DFT results

Formula & Space group & Case & Method & Remark & Result & experimental value \\
\hline
NaEu(C$_{2}$O$_{4}$)(SO$_{3}$)·3H$_{2}$O(01-1) surface & No. 2 & a half-occupied layer of H termination above H, from the bulk band edges & r2SCAN+rVV10 & - & conduction band minimum below the vacuum level 6.17 eV & - \\
tetragonal perovskite BaTiO$_{3}$ & - & - & r²SCAN & - & ΔE$_{f}$ -3.41 eV per atom & formation enthalpy = -1641 kJ/mol (tetragonal) \\
Zr$_{3}$Cu$_{4}$Si$_{4}$(100) surface & No. 71 & Zr$_{3}$Cu$_{4}$Si$_{4}$ termination above Zr$_{3}$Cu$_{4}$Si$_{4}$ & r²SCAN & - & surface energy σ 2.00 J/m² & - \\
B-Ta$_{2}$O$_{5}$ & - & point defect $\mathrm{Pt_{Ta}}$ & HSE & further charges may be stable & E(2-/3-) - E$_{VBM}$ 3.93 eV; E$_{CBM}$ - E(2-/3-) 0.77 eV & - \\
MgCdSi$_{2}$As$_{4}$ & No. 82 & point defect $\mathrm{Li_{Cd}}$, in the growth regime where the defect forms most readily & r2SCAN with HSE06 band edges & - & defect formation energy at mid-gap 0.15 eV & - \\
VPt$_{8}$(301) surface & No. 139 & VPt$_{8}$ termination above VPt$_{8}$ & r²SCAN & - & workfunction 5.51 eV & - \\
CaAg$_{4}$Sb$_{2}$(10-11) surface & No. 166 & a half-occupied layer of Ca termination above Ag & r²SCAN & - & mean of the two principal surface stresses (tension positive) 0.1 N/m & - \\
rock salt MgO & - & B diffusing interstitially, q=+3 & r²SCAN & this method missed its lab check & barrier to long-range migration in 3D 2.61 eV & - \\
alpha-Al2O3 & R-3c & (01-12) surface, ending in O over Al & r²SCAN & - & E$_{SS}$ − E$_{V}$ (filled surface states) 0.71 eV; surface LUMO depth below the bulk conduction band minimum 1.50 eV; mean of the two principal surface stresses (tension positive) 0.7 N/m & - \\
TiMo2Se4S2 & P3m1 & (0001) surface, ending in Se over Mo, Se and S & r2SCAN+rVV10 & - & workfunction 5.47 eV & - \\
garnet Y$_{3}$Al$_{5}$O$_{12}$ & - & C diffusing interstitially, q=-2 & HSE & - & E$_{mig}$ for 3D diffusion 1.39 eV & - \\
Cs$_{4}$Re$_{6}$(CN)$_{4}$S$_{9}$(11-1) surface & No. 2 & 2 N (out of CsN$_{2}$S$_{2}$) termination above Cs (out of Cs$_{2}$S$_{2}$), 2 C, CsS$_{2}$ (out of Cs$_{2}$S$_{2}$), 2 S, 2 Re, CsS$_{2}$ (out of CsN$_{2}$S$_{2}$) and CsN$_{2}$S$_{2}$, from the bulk band edges & r2SCAN+rVV10 & - & ionization energy 5.05 eV & - \\
Ca2SiSe4 & Pnma & Co on Ca's site, site 4a at 0 0 0 & r2SCAN+rVV10 with HSE06 band edges & - & E(1+/0) - E$_{VBM}$ 0.62 eV; donor ionization energy (1+/0) 2.84 eV; acceptor ionization energy (0/1-) 2.38 eV; E$_{CBM}$ - E(0/1-) 1.07 eV & - \\
C20H26O16Zn2 & P-1 & (1-10) surface, ending in O (out of ZnC3HO2) over H, C, O, ZnC3HO (out of ZnC3HO2) and CO, from the bulk band edges & r2SCAN+rVV10 & - & ionization energy 6.12 eV & - \\
Mo$_{3}$Al$_{8}$ & No. 12 & dilute Sn solute & r²SCAN & it replaces Al & enthalpy of dissolution per solute atom at saturation 0.58 eV; volume change 6.4 Å³ per solute atom & - \\
EuAu$_{2}$Si$_{2}$(001) surface & No. 139 & a half-occupied layer of Au termination above Si & r²SCAN & - & local magnetic moment of the topmost Eu atoms 6.72 Bohr magnetons & - \\
GeIrSe & No. 4 & point defect $\mathrm{P_{Se}}$, Wyckoff site 2a, x = 0.34, y = 0.26, z = 0.94 & r2SCAN with HSE06 band edges & - & acceptor ionization energy (0/1-) 0.01 eV; E$_{CBM}$ - E(0/1-) 1.34 eV & - \\
zinc-blende ZnSe & F-43m & In on Zn's site next to Li on Zn's site & r²SCAN & - & E$_{b}$ (positive means attraction) for ($\mathrm{In_{Zn}}$-$\mathrm{Li_{Zn}}$)$^{×}$ formed from $\mathrm{In_{Zn}}^{•}$ + $\mathrm{Li_{Zn}}$′ 0.39 eV & - \\
Ga$_{2}$O$_{3}$ & No. 60 & point defect $\mathrm{V_{Ga}}$ & r2SCAN with HSE06 band edges & further charges may be stable & unpaired electron number in the q = +1 state 0.00; unpaired electron number in the q = -2 state 1; unpaired electron number in the q = -3 state 0.00 & - \\
monoclinic ZrO$_{2}$ & No. 14 & nearest-neighbor $\mathrm{Sc_{Zr}}$–$\mathrm{V_{O}}$ pair & r²SCAN & - & minimum computed energy of the pair at 4.91 Å relative to the pair at its shortest separation (total charge +1) 0.46 eV; minimum computed energy of the pair at 5.02 Å relative to the pair at its shortest separation (total charge +1) 0.49 eV & - \\
Cu0.125Ag0.875AlTe2 & I-42d & random alloy & r2SCAN+rVV10 & - & mixing enthalpy ΔH$_{mix}$ 3.0 meV/atom; regular-solution interaction parameter 0.108 eV per shared site; mass per unit volume 5.35 g/cc; relative volume deviation from Vegard's law 0.0 % & - \\
Mg$_{2}$SiO$_{4}$(10-10) surface & No. 164 & a half-occupied layer of Mg termination above 2 O, from the bulk band edges & r²SCAN & - & ionization energy 3.61 eV & - \\
KAg$_{5}$S$_{3}$ & No. 190 & point defect $\mathrm{H_{i}}$ & DD-RSH-CAM & further charges may be stable & E(1+/1-) - E$_{VBM}$ 1.71 eV; E$_{CBM}$ - E(1+/1-) 0.10 eV & - \\
B4 ZnO & - & nearest-neighbor $\mathrm{Sn_{Zn}}$–$\mathrm{Sn_{Zn}}$ pair & PBE0 & Sn_Zn–Sn_Zn(+4) may not be converged & E$_{b}$ (positive means attraction) for ($\mathrm{Sn_{Zn}}$-$\mathrm{Sn_{Zn}}$)$^{••••}$ formed from $\mathrm{Sn_{Zn}}^{••}$ + $\mathrm{Sn_{Zn}}^{••}$ -1.47 eV & - \\